First-principles data

| Compound | Space group | System | Functional | Result |
|---|---|---|---|---|
| AlO2Rb | #227 | +3% biaxial strain in the (110) plane | HSE06@PBE | computed lowest direct band-gap energy E_dir 4.638 eV |
| ScInN2 | P4/mmm | - | GGA-PBE | electron band mass 0.11 m_e |
| BAl3P2As2 | Pmm2 | - | PW91 | computed bandgap energy 0.72 eV |
| Mg6S5Te | #156 | - | PET-OMat-S (machine-learned potential) | lowest Γ-point phonon frequency excluding acoustic modes (imaginary reported as negative) 32.99 cm-1 |